bare monoclinic HfO2(-111), reaction Hf(dmae)2* + Hdmae(g) → Hf(dmae)3* + H* (on O) (dmae = 2-dimethylaminoethoxide) at a top Hf atom (originally bonded to 6 O), 1.31 nm² cell; RPBE//r2SCAN+rVV10 (remark: not checked against measurements; a state may be metastable; crowded by its periodic images); reaction energy ΔE for taking up the ligand: 1.25 eV